trigonal Ac3Cu2AlO9 [P-3m1, no. 164] | r2SCAN meta-GGA | hull distance 28 meV/atom | atomization energy per atom 5.86 eV atom⁻¹ | calculated density 9.13 g/cm³ | DFT+SOC formation energy -2.684 eV atom⁻¹
triclinic C18H24Cl2N4O2 [P-1, no. 2] | HSE06 hybrid DFT | calculated lowest direct bandgap 4.61 eV | calculated E_gap with SO coupling 4.61 eV
tetragonal CaNi9Sn2 [P4/mbm, no. 127] | r2SCAN meta-GGA | calculated E_gap with SO coupling 0.00 eV
double perovskite Sr2NiReO6 | HSE06 hybrid DFT | size of the largest magnetic moment inside any nickel atomic sphere 1.74 Bohr magnetons | size of the largest magnetic moment inside any rhenium atomic sphere 0.46 Bohr magnetons
triclinic Mn3Cr3W2O16 [P1, no. 1] | r2SCAN+U shifted to the HSE06 gap | calculated absorption threshold measured from the band-gap energy 0.08 eV | threshold energy for direct absorption of 10 per micrometer 2.84 eV | α at 589 nm (direct transitions only) 2.1 per μm | ideal solar cell efficiency for a 0.5 μm thick absorber with direct absorption only 21.2 %
tetragonal Sr11Ir4O24 [I4_1/a, no. 88] | r2SCAN meta-GGA | d_NN(Ir–O) 1.89 Å | d_NN(Sr–O) 2.38 Å
Hf2Zn2Sn [Cmmm] | r2SCAN meta-GGA (remark: metallic, and in good metals electrons carry most of the heat) | electronic thermal conductivity κ_e at room temperature estimated using the Wiedemann-Franz law 22 W m-1 K-1 | K/G 1.81 | speed of sound (longitudinal) 4.35 km s⁻¹ | shear sound velocity 2.45 km s⁻¹ | Debye velocity 2.73 km s⁻¹ | Debye temperature (Θ_D) 308 K | κ_ph,min 0.74 W m-1 K-1
trigonal CsRbNbF6 [P-31c, no. 163] | HSE06 hybrid DFT | calculated band gap 2.5 eV
BaTiCuAs2 [I-4m2] | r2SCAN meta-GGA | d_NN(Cu–As) 2.51 Å | d_NN(Ti–As) 2.51 Å | d_NN(Ba–As) 3.47 Å
monoclinic AcAl2CrO6 [C2/c, no. 15] | HSE06 hybrid DFT | calculated lowest direct bandgap 4.71 eV | calculated E_gap with SO coupling 4.62 eV
monoclinic Rb6AuI5 [C2/m, no. 12] | r2SCAN+rVV10 | d_NN(Rb–Au) 3.52 Å | d_NN(Rb–I) 3.61 Å
monoclinic PaTcO5 [C2/c, no. 15] | HSE06 hybrid DFT | calculated lowest direct bandgap 0.71 eV